Computed values

According to PBE0-D3(BJ), gaseous As(hmds)3 (hmds: bis(trimethylsilyl)amido) has an interatomic distance between the central arsenic atom and the nitrogen atom of the ligand of 1.885 angstrom, a q(As) of the central atom, IAO of 0.96 e and a Bader partial charge on the As centre of 1.52 e.

According to ωB97M-V/C-PCM//B3LYP-D4, aqueous-phase Si–Br bond breaking induced by the HF2⁻ ion in Si(SiH3)3–Br (model cluster for halogen-etched silicon) (with 3 extra explicit water molecules and 1 M etchant, via an associative route) (remark: this method missed its lab check) has a Gibbs free energy of the intermediate (adduct) relative to the separated reactants at 25 °C of -31.8 kJ mol⁻¹ and a free energy of the product complex with respect to the isolated reactants at 25 °C of -42.9 kJ mol⁻¹.

According to B2GP-PLYP-D3(BJ)//ωB97X-D3(BJ), the gas-phase dissociative ionization e⁻ + AlMe2(OCH2CF3) → AlMe(OCH2CF3) + CH3⁺ + 2 e⁻ (remark: not checked against measurements) has a thermochemical threshold at 0 K of 13.25 eV.

At the DD-PBE0 on r2SCAN geometries level, an extra Mo atom in hydrogenated amorphous silicon nitride (SiN:H) with 20% H (charge +1, Fermi level at mid-gap, mean over cells' lowest sites) (remark: not checked against measurements; the glass is a bond-switching model) shows an E_sol (ref. free Mo atom) of -2.61 eV.

At the PBEsol + Boltzmann transport with a constant mean free path level, φ-In2Ag [I4/mcm] (crystal structure from r2SCAN) (remark: the same calculation in r2SCAN missed its lab check; the mean Hall coefficient's sign depends on the scattering that is assumed) shows a normal Hall coefficient at 295 K (low field along a, negative for n-type conduction) of 0.606 ×10⁻¹⁰ m³/C, a low-field ordinary Hall coeff. (295 K, B ∥ c, n-type negative) of -0.604 ×10⁻¹⁰ m³/C and a direction-averaged initial slope dρ_H/dB of the ordinary Hall resistivity at 295 K (negative if electron-like) of 0.203 ×10⁻¹⁰ m³/C.

According to PW6B95-D3(BJ)//ωB97X-D3(BJ), the gas-phase abstraction Ir(MeCp)(cod) + CH3 → Ir(cyclo[C(CH2)CHCHCHCH])(cod) + CH4 (cod: 1,5-cyclooctadiene) (remark: the same calculation in ωB97M-V missed its lab check on transition metals' reaction enthalpies) has a H(products) − H(reactants) at 298 K of -63.5 kJ mol⁻¹.

According to B2GP-PLYP-D3(BJ)//ωB97X-D3(BJ), the gas-phase dissociation SnMe(SiH3) → SnMe + SiH3 (remark: not checked against measurements) has a dissociation energy at 0 K of 2.20 eV.

At the r2SCAN on r2SCAN+rVV10 geometries level, a C atom (in C3H9Si; bonded to 3 H and Si; one of 3 alike) of reacted SiHMe3 (split into C3H9Si (on O) and H (on Ru)) on Ru(0001) surface with a 1/4 ML p(2×2) oxygen adlayer in hcp hollow sites (adsorbate coverage of 0.99 per nm²) (remark: other products may be lower; the hole is probably overscreened in this small cell) shows a final-state Bader charge of C, including the core-hole charge of -1.42 e and a Bader electrons gained by the adsorbate upon core-hole creation (overestimates the charge transfer) of 0.23.

At the r2SCAN with semicore states level, a Ga atom (bonded to 4 O at 1.80 to 1.90 Å) in reduced-density amorphous InGaZnO4 (ρ = 4.75 g cm⁻³) (pristine, quenched model 6) (remark: such values missed their lab check; a learned potential made the glass) shows a C_Q (e²qQ/h) of ⁷¹Ga of -19.6 MHz.

According to optB88-vdW//rev-vdW-DF2, hydrogen atom transfer from adsorbed 1,3-cyclohexadiene to the Co(0001) surface to leave the adsorbed CH2CHCHCHCHCH ring (chd: 1,3-cyclohexadiene) (remark: not checked against measurements) has an energy of reaction with all species adsorbed separately of -0.48 eV.

At the r2SCAN+rVV10 level, an S atom (bonded to 4 W of the surface) of reacted H2S (split into S (on W) and 2 × H (on W)) on pristine W(110) (adsorbate coverage of 0.88 per nm²) (remark: other products may be lower) shows a shortest S–W bond length to the surface of 2.40 angstrom, a S-W bond length to surface (max) of 2.95 angstrom and a z coordinate relative to the highest non-hydrogen atom of the slab without adsorbate of 1.7 angstrom.

According to DD-RSH-CAM, Ta on Si's site in alpha-Si3N4 [P31c] (on the 6c site with 4 N neighbours at a mean 1.74 Å) (remark: this method missed its lab check) has a highest stable charge q of 1 e.